Simulation summary

Formula  Space group  Case  Functional  Remark  Result  experiment
CaOsSi3  I4mm  -  DFT (r2SCAN)  -  magnetization M 0.00 μB per atom  -
zircon-type O4VY  -  temperature: 600  DFT (r2SCAN)  -  maximum directional lattice thermal conductivity at 600 K from the Boltzmann transport equation with r2SCAN 5.68 W/m-K; lattice contribution to the thermal conductivity at 600 K (directional average, single isotope per element, r2SCAN + BTE) 4.59 W/m-K; r2SCAN BTE 4ph share of heat-carrying phonon scattering at T = 600 K 15 %; phonon mean free path at which the normalized cumulative κL reaches 0.5 (BTE with r2SCAN, T = 600 K) 10.2 nm  -
arsenopyrite-type AsFeSe  -  -  DFT (r2SCAN)  -  crystallographic density Dx 7.40 g/cc; cohesive energy of the solid 3.56 eV per atom  density 7.24 g/cm³ (arsenopyrite type, 298 K, X-ray density)
Ag2K4O  No. 139  -  r²SCAN+rVV10  -  crystallographic density Dx 2.80 g/cc; ΔE vs. competing phases 143 meV per atom; cohesive energy of the solid 2.22 eV per atom  -
Au4Ba2H  No. 187  -  DFT (r2SCAN)  -  magnetization M 0.00 μB per atom  -
Li3AgBr4  Pm-3m  -  r²SCAN+rVV10  -  largest principal effective mass of holes 0.58 m₀; vertical energy spacing from the valence band edge to the next band below 0.00 eV; smallest vertical gap to the next band up among states near the conduction band edge 2.06 eV; minimum energy spacing between the highest and second-highest valence bands near the band edge 0.00 eV; maximum electron or hole effective mass over all directions 0.58 m₀; larger of the electron and hole density-of-states effective masses 3.28 m₀  -
H2LiPd  No. 166  -  DFT (r2SCAN)  -  crystallographic density Dx 5.41 g/cc; ΔE vs. competing phases 123 meV per atom; cohesive energy of the solid 2.85 eV per atom; electronic density of states at the Fermi level N(EF) 0.10 per eV per atom  -
Al2CCo2Y  No. 123  -  DFT (r2SCAN)  the magnetic order is undecided  largest site-resolved magnetic moment 0.86 μ_B; magnetic polarization J 0.25 T; Fermi-level spin polarization magnitude 27 %; energy of the lowest non-ferromagnetic order relative to the ferromagnetic state 1.7 meV per magnetic atom  -